DFT results

* wurtzite ZnO [P63mc], averaged over directions: r2SCAN + Boltzmann transport (3- and 4-phonon and isotope scattering) (remark: not checked against measurements) kL (T = 300 K, boundary scattering length 20 nm) 11.0 W m⁻¹ K⁻¹, kL (T = 300 K, boundary scattering length 100 nm) 22.2 W m⁻¹ K⁻¹, kL (T = 300 K, boundary scattering length 1000 nm) 36.7 W m⁻¹ K⁻¹
* reaction Ni(tmeda)Cl2* → Ni(CH3N(CH3)CH2CHN(CH3)CH3)Cl2* + H* on Al/Ni-terminated NiAl(110) precovered with 12.2 Al per nm², 1.64 nm² cell, tmeda: tetramethylethylenediamine: rev-vdW-DF2 (remark: this method missed its lab check on clean surfaces' barriers; an adsorbed state may be short-lived; it may split as it lands; the surface itself rearranges; only an estimate, as no saddle converged) activation barrier relative to the adsorbed reactant 0.85 eV
* InAs [F-43m], in tension along [111], other stresses relaxed: r2SCAN true stress at 1% elongation 0.94 GPa, true stress at 2.5% elongation 2.33 GPa, true stress at 5% elongation 4.55 GPa, true stress at 7.5% elongation 6.56 GPa, true stress at 10% elongation 8.28 GPa, true stress at 12.5% elongation 9.59 GPa
* surface reaction SiHN(CH3)2(a) → SiN(CH3)2(a) + H(a) on the Si termination of HfSi(210) (unit cell axes b < c < a): rev-vdW-DF2 (remark: this method missed its lab check) activation barrier relative to the adsorbed reactant 0.56 eV
* the gas-phase dissociative electron attachment e⁻ + PMe2(OSiMe3) → PMe(OSiMe3) + CH3⁻: B2GP-PLYP-D3(BJ)//ωB97X-D3(BJ) (remark: not checked against measurements) thermochemical threshold at 0 K 3.02 eV
* AlN (wurtzite), Ga content 16.7% and La content 16.7% of cation sites, stress-free, one quasi-random Al32Ga8La8N48 cell: PBEsol (remark: the same calculation in r2SCAN+rVV10 missed its lab check) kt² 4.0 %
* Si(100)-(2×1), with one H on each dimer atom, etch step (*Si)2(*SiH)SiH + H2(g) → (*Si)(*SiH)SiH2 + *SiH (H2 breaking the Si-Si back bond), 1.18 nm² cell: RPBE//r2SCAN+rVV10 (remark: r2SCAN+rVV10 missed its lab check on barriers) reaction barrier with respect to the adsorbed reactant 2.58 eV, ΔETS (relative to the separated reactants) 2.66 eV, backward reaction barrier 1.85 eV, Ea,overall (largest rise from any state to a later one) 2.66 eV
* CNH(ads) → CN(ads) + H(ads) on the Ir(111) surface: harmonic transition-state theory on RPBE//rev-vdW-DF2 log10 of the rate constant of the forward reaction in s⁻¹ at 200 °C -3.2, log10 of the rate constant of the forward reaction in s⁻¹ at 300 °C -0.7, log10 of the rate constant of the forward reaction in s⁻¹ at 400 °C 1.1, base-10 logarithm of the per-site reverse rate constant in s⁻¹ at 300 °C and unit coverages 4.7
* CoH(PF3)* → CoH* + PF3* on Co/Si-terminated CoSi(100): RPBE//rev-vdW-DF2 (remark: this method puts whole depositions too far uphill) energy change of the surface reaction, each species adsorbed on its own -0.04 eV
* amorphous Ga-Zn-O with Ga:Zn = 2:1, O atom (bonded to 2 Ga and 1 Zn; 2.76 Å from the defect) at an O vacancy holding one H (charge +1; as H on metal; the missing O was bonded to 2 Ga and 2 Zn; nearest metals Ga at 1.8 Å, Zn at 2.1 Å, Ga at 2.4 Å, Zn at 2.6 Å and Ga at 3.4 Å): LAK on r2SCAN geometries (remark: such values missed their lab check; a learned potential made the glass) C_Q(¹⁷O) 5.12 MHz
* amorphous In-Zn-O with In:Zn = 2:1, O atom (bonded to 2 In and 2 Zn; 2.43 Å from the defect) at interstitial H (charge +1; as a hydroxyl; nearest metals Zn at 2.4 Å, Zn at 2.5 Å, In at 2.6 Å, In at 2.7 Å and In at 2.9 Å): HSE06 on r2SCAN geometries (remark: such values missed their lab check; a learned potential made the glass) C_Q(¹⁷O) 3.99 MHz
* α-Ga2O3, Li_i, with chemical potentials relative to the elements of 0 eV for Li: r2SCAN with HSE06 band edges (remark: a lower state may be missing; not checked against measurements) defect formation energy of the +1 charge state for EF at the valence band edge -4.19 eV, formation energy with the Fermi level at midgap -1.87 eV
* MoO(CH3)Cl/Mo(110): rev-vdW-DF2 (remark: some starts fell apart, so it may be short-lived) longest carbon-hydrogen bond length in the adsorbate 1.15 Å, d(Mo–Cl) in the adsorbate 2.62 Å, d(Mo–O) in the adsorbate 2.22 Å
* interface between two C11b WSi2(110) slabs with an interlayer of 7.1 Cl atoms per nm², listed from the bottom up, close-packed rows parallel: PBEsol (remark: the same calculation in r2SCAN missed its lab check; an idealized interface) W_sep at the weakest cut 0.49 J/m2
* the aqueous cleavage of the Si-O bond of SiF3-OSiF3 (a cluster model of SiO2) by water, 3 further explicit waters, in pure water, associative path: ωB97M-V/C-PCM//B3LYP-D4 (remark: this method missed its lab check; in ωB97M-V/SMD it lies below a neighboring minimum, so is no barrier from that side) Gibbs free energy of the second transition state (H transfer) relative to the separated reactants at 25 °C 2.3 kJ/mol
* V_Mo+H_ad defect complex in freestanding 2H-MoSe2 (monolayer): r2SCAN+rVV10 (remark: such values missed their lab check) E(-/2-) - E_VBM 1.84 eV, E_CBM - E(-/2-) -0.27 eV, ε(-1/-2) vs. vacuum -3.74 eV